Calculated properties

TiTa2Fe3 (P4/mmm) / PBEsol / electronic DOS in a window of about ±0.4 eV centered on the Fermi energy 0.800 states/eV per atom / spin polarization near the Fermi level 52.89 % / highest spin magnetic moment among all atomic sites 1.053 μB